DFT results

We ran PBE0-D3(BJ)/SMD//B3LYP-D4 with 12 explicit outer waters on the acid dissociation [Pb(C2H6O7P2)(H2O)3] ⇌ [Pb(C2H5O7P2)(H2O)3]⁻ + H⁺ in water (ligand, in any protonation state: 1-hydroxyethane-1,1-diphosphonate) (remark: the same calculation in ωB97M-V/SMD missed its lab check; the method's mean absolute error on like measurements is 2.2 log units) and found that its negative base-10 logarithm of the acid dissociation constant at 25 °C is 3.7. We ran r2SCAN-D4/SMD//B3LYP-D4 with 12 explicit outer waters on the acid dissociation [Mn(C2O4)(H2O)4] ⇌ [Mn(C2O4)(OH)(H2O)3]⁻ + H⁺ in water (ligand, in any protonation state: oxalate) (remark: the same calculation in ωB97M-V/SMD missed its lab check; the method's mean absolute error on like measurements is 2.6 log units) and found that its negative base-10 logarithm of the acid dissociation constant at 25 °C is 7.8.